DFT results

crystal & space group & case & functional & remark & result \\
\hline
orthorhombic SiS2 & Ibam & at 6 GPa & HSE06+D3(BJ) & - & lowest q = 0 optical phonon frequency ν_opt (minus sign if imaginary) 147.8 cm^-1 \\
Tl2PbGeBr6 & R3 & - & r²SCAN & - & lowest q = 0 optical phonon frequency ν_opt (minus sign if imaginary) 28.31 cm^-1; average ε_∞ 4.634; long-wavelength index of refraction (isotropic average) 2.153 \\
orthorhombic CsRbAgSb & Ama2 & - & r²SCAN & - & lowest q = 0 optical phonon frequency ν_opt (minus sign if imaginary) 33.08 cm^-1; average ε_∞ 6.062; long-wavelength index of refraction (isotropic average) 2.462 \\
Sr2ScRuO6 & Fm-3m & - & HSE & not the ground state & lowest q = 0 optical phonon frequency ν_opt (minus sign if imaginary) -124.9 cm^-1 \\
orthorhombic Ca2SnO4 & Pnma & - & r²SCAN & - & lowest q = 0 optical phonon frequency ν_opt (minus sign if imaginary) 53.58 cm^-1; average ε_∞ 3.287; long-wavelength index of refraction (isotropic average) 1.813 \\
Ta2Li & P21/m & on the lattice of Ta2Cu & GGA-PBEsol & - & lowest q = 0 optical phonon frequency ν_opt (minus sign if imaginary) 58.67 cm^-1 \\
triclinic H3BOF4 & P-1 & - & HSE06+D3(BJ) & - & lowest q = 0 optical phonon frequency ν_opt (minus sign if imaginary) 57.87 cm^-1 \\
triclinic ZnInGaTe2S2 & P1 & - & GGA-PBEsol & - & lowest q = 0 optical phonon frequency ν_opt (minus sign if imaginary) 64.66 cm^-1 \\
cubic Ba2AlAsO6 & Fm-3m & - & SevenNet-0 (machine-learned potential) & - & lowest q = 0 optical phonon frequency ν_opt (minus sign if imaginary) 134.1 cm^-1 \\
AlB2-type YSi2 & - & +1.6% uniaxial strain along [0001], other dimensions held & PET-MAD-S 1.6 (machine-learned potential) & - & lowest q = 0 optical phonon frequency ν_opt (minus sign if imaginary) 141.8 cm^-1 \\
tetragonal ordered Sc0.5In0.5N & P4mm & - & PET-OMat-S (machine-learned potential) & - & lowest q = 0 optical phonon frequency ν_opt (minus sign if imaginary) 81.99 cm^-1 \\
trigonal Zr3S2Se4 & P-3m1 & +2% biaxial strain in the (0001) plane & rVV10+SOC & - & lowest q = 0 optical phonon frequency ν_opt (minus sign if imaginary) 21.10 cm^-1 \\